DFT results

compound & symmetry & case & functional & remark & γ_surf [J m-2] & observed \\
\hline
GeMo₅Nb₆ & #71 & (001) face, 20.3 Å film & r²SCAN+SOC & doubtful: it includes the strain energy of another functional's geometry & 2.90 & - \\
Hf₂ScZn₉ & #12 & (100) face, 4.2 Å film & GGA-PBEsol & - & 1.60 & - \\
LiBi3O4At2 & Amm2 & (110) surface, 4.0 Å film & PET-MAD-S 1.6+D3(BJ) (machine-learned potential) & - & 0.54 & - \\
FeIr₈ & #139 & (100) face, 8.1 Å film & GGA-PBEsol & - & 3.36 & - \\
Al₅NiSc₃ & #189 & (101̄0) face, 17.3 Å film & optB86b-vdW & doubtful: it includes the strain energy of another functional's geometry & 1.69 & - \\
TiPdSi & Pnma & (110) surface, 6.4 Å film & r²SCAN & - & 2.19 & - \\
Ca₂Ga₂Sr & #139 & (100) face, 7.3 Å film & PET-MAD-S 1.6 (machine-learned potential) & - & 0.62 & - \\
Ag₂BaPd & #166 & (112̄0) face, 4.6 Å film & PET-MAD-S 1.6 (machine-learned potential) & - & 0.75 & - \\
Y2FeIrGa4 & Amm2 & (010) surface, 8.4 Å film & GGA-PBEsol & not the ground state & 1.65 & - \\
zinc-blende indium phosphide & #216 & (110) face, 6.2 Å film & PET-OMat-S+D3(BJ) (machine-learned potential) & - & 0.84 & surface energy = 0.86 J/m² (single crystal, (110) face, indentation bend fracture) \\
Fe₄Hf₅Ta & #123 & (110) face, 8.8 Å film & GGA-PBEsol & - & 2.32 & - \\
BaGa2Si2 & Cmcm & (100) surface, 6.4 Å film & r²SCAN & - & 0.79 & - \\
In3AlN2As2 & Cm & (010) surface, 9.1 Å film & r²SCAN+rVV10 & doubtful: it includes the strain energy of another functional's geometry & 0.50 & - \\
Mg₃S₂Se & #71 & (010) face, 10.6 Å film & HSE & - & 0.39 & - \\
IrKS₂ & #166 & (112̄0) face, 5.6 Å film & r²SCAN+D3(BJ) & - & 1.17 & - \\
C₂CeCo & #9 & (010) face, 13.0 Å film & r²SCAN+rVV10 & doubtful: it includes the strain energy of another functional's geometry & 1.72 & - \\
Sc3SiTe2 & C2/m & (010) surface, 12.0 Å film & PET-OMat-S (machine-learned potential) & - & 1.26 & - \\
Al₅Co₂Ni₂Ru & #8 & (112̄0) face, 4.1 Å film & GGA-PBEsol & - & 2.23 & - \\
AlN₂Y & #33 & (010) face, 3.5 Å film & r²SCAN & - & 1.37 & - \\
In2BiTe & Cmcm & (010) surface, 8.9 Å film & SG4 & doubtful: it includes the strain energy of another functional's geometry & 0.30 & - \\
VNi2Ga & Fm-3m & (110) surface, 8.1 Å film & mBEEF & doubtful: it includes the strain energy of another functional's geometry & 2.02 & - \\
AlY & #221 & (110) face, 10.1 Å film & SevenNet-l3i5 (machine-learned potential) & - & 0.85 & - \\
AgNbRb₂S₄ & #70 & (010) face, 6.8 Å film & GGA-PBEsol & - & 0.19 & - \\
NiPd₄ & #139 & (001) face, 9.3 Å film & SevenNet-0 (machine-learned potential) & - & 1.37 & - \\
AlAu₄Ti₃ & #139 & (100) face, 4.4 Å film & PBEsol+SOC & - & 1.54 & - \\
HfRu₃Sc₂ & #123 & (101) face, 6.0 Å film & rev-vdW-DF2 & doubtful: it includes the strain energy of another functional's geometry & 2.57 & - \\
magnesium sesquicarbide (Mg₂C₃) & #12 & (100) face, 9.3 Å film & r²SCAN+D3(BJ) & doubtful: it includes the strain energy of another functional's geometry & 2.05 & - \\
Hf2TiNi & P4/mmm & (110) surface, 11.0 Å film & PET-OMat-S (machine-learned potential) & - & 1.46 & - \\
Ga₂PdSr & #166 & (112̄0) face, 6.5 Å film & r²SCAN & - & 0.93 & - \\
orthorhombic ruthenium diboride & - & (100) face, 5.7 Å film & GGA-PBEsol & - & 2.88 & - \\
MgRhZr₂ & #99 & (110) face, 4.6 Å film & r²SCAN & - & 1.53 & - \\
KMnCl3 & P4/mbm & (100) surface, 10.3 Å film & HSE & not the ground state & 0.17 & - \\